Computed values

Bi6O8S [R-3] by DFT-PBEsol => heat of formation -1.1 eV per atom
Mg2Cd2PdPtCu6 [R3m] by DFT-r2SCAN => heat of formation -0.2 eV per atom